Calculated properties

CdTe (F4̄3m, no. 216), (111) ISF, biaxially stretched by 2% in the plane, recurring with a period of 52 Å; r²SCAN (remark: not checked against measurements; a shift away from the gap comes only from the repetition); theoretical bandgap narrowing -0.013 eV; VBM shift relative to the perfect crystal -0.006 eV; conduction-band-edge shift with respect to the defect-free crystal, ΔE_CBM 0.008 eV
substitutional N on the O site in amorphous In-Ga-O (In:Ga = 1:2), O site originally coordinated by two Ga at 1.89 and 2.10 Å and two In at 2.21 and 2.24 Å; DD-PBE0 (remark: a learned potential made the glass; not checked against measurements, and a related check on crystals missed; one site in one model); energy change on filling the oxygen vacancy from ½N₂ (charge 0 before and -1 after, Fermi level at the conduction band edge, negative if favourable) -0.68 eV; energy change on filling the oxygen vacancy from ½N₂ (charge +2 before and -1 after, Fermi level at the conduction band edge, negative if favourable) -1.21 eV
Si, Sn-N pair (Sn_Si–N_Si), charge -1, atom: Si with 1 N at 1.84 Å and 3 Si at 2.36 to 2.43 Å, 1.8 Å from the defect; HSE06 ΔSCF on r²SCAN geometries (remark: such values missed their lab check; one k-point can split like atoms by about 0.3 eV; the frozen core may make Si's shifts 10 to 20% too large); ΔBE(Si 2p) vs. defect-free bulk 0.66 eV
clean (110) surface of molybdenum, reaction Ru(tmm)(CO)3 → C7H5O3Ru* + H* (by C-H scission; Ru(tmm)(CO)3 = tricarbonyl(trimethylenemethane)ruthenium) at a full inhibitor layer of butylphosphonic acid (bound by BuPO3H2 → PC4H10O3* + ½ H2; 5.9 per nm²), less one molecule per cell,, A = 1.54 nm², P = 10 Pa; transition-state theory on r²SCAN+rVV10 (remark: not checked against measurements; from a constrained structure, not a true saddle; the final products' energy is unknown; the inhibitors move aside, over an unknown barrier; the reference layer relaxed to a lower form; with estimated vibrations); base-10 logarithm of the per-site net rate in s⁻¹ at 150 °C, assuming no competing reactions -62.8; base-10 logarithm of the per-site net rate in s⁻¹ at 250 °C, assuming no competing reactions -51.4; base-10 logarithm of the per-site net rate in s⁻¹ at 350 °C, assuming no competing reactions -43.6
a-ZrO₂/a-Al₂O₃ heterojunction, at interface 2; TASK (remark: one small model of the interface; the same calculation in HSE06 missed its lab check); ΔE_V, E_V(a-ZrO₂) − E_V(a-Al₂O₃) -0.50 eV; CB offset for electrons in a-ZrO₂ at the a-Al₂O₃ barrier, E_C(a-Al₂O₃) − E_C(a-ZrO₂) 1.94 eV
Mo₂N (I4₁/amd, no. 141); RPBE on rescaled r²SCAN geometries (remark: not checked against measurements); bulk ballistic G/A along [001] (T = 300 K) 0.864 ×10¹⁵ S/m²
a free neutral N atom, lowest spin-unrestricted state found; scalar-relativistic r²SCAN; net number of unpaired spins 3; highest occupied orbital energy -8.89 eV
amorphous SiO₂ with a surface OH density of 4.1 nm⁻², C atom (bonded to 3 H and In; C-In 2.16 Å) of intact adsorbed InMe3, at a coverage of 0.69/nm²; r²SCAN on r²SCAN+rVV10 geometries (remark: one small patch, and a learned potential made the glass; the surface is metastable, as it has a lower form); ground-state partial charge on C from Bader analysis -0.40 e; Bader atomic charge q(C) in the core-hole final state, hole charge counted -1.24 e; Bader electron gain ΔN of the adsorbate in response to core ionization (overestimates the transferred charge) 0.07